Calculated properties

Within transition-state theory on r2SCAN+rVV10, the reaction O-H* + Ru(EtCp)(NC4H4) → O-Ru(EtCp)* + pyrrole (Ru(EtCp)(NC4H4) = (ethylcyclopentadienyl)(pyrrolyl)ruthenium) at a full inhibitor layer of (dimethylamino)trimethylsilane (bound by SiMe3(NMe2) + H* → SiC3H9* + C2H7N; 0.7 per nm²) on methyl-functionalized amorphous SiO₂ (model of SiOCH) with 2.8 Si-CH₃/nm² and 1.4 OH/nm² (1.45 nm² cell, gas at 10 Pa) (remark: not checked against measurements; one patch of a glass that a learned potential made; the slab may have a lower form; with estimated vibrations) is found to have an Arrhenius activation energy for desorption of the gaseous product at 250 °C of 0.92 eV, a log10 of the pre-exponential factor for product desorption in s⁻¹ at 250 °C of 17.4 and a log10 of the rate coefficient for desorption of the gaseous product in s⁻¹ at 250 °C of 8.6.